Simulation summary

| Formula | Space group | Functional | Computed smallest direct gap [eV] |
|---|---|---|---|
| tetragonal ScInN2 | P4/mmm, #123 | GW (G0W0 from PBE) | 1.513 |